Simulation summary

formula & case & method & remark & core-level C 1s binding-energy shift (relative to C bonded to 3 H and C in gaseous iPrOH) [eV] \\
\hline
α-cristobalite SiO$_2$(101) surface with 4.9 single silanol groups per nm² & C atom (in a molecule with no bond to the surface; bonded to 3 H and C; one of 2 alike) of intact adsorbed iPrOH, adsorbed at an areal density of 0.61/nm² & PBEsol ΔSCF on r2SCAN+rVV10 geometries & not checked against measurements & 0.11 \\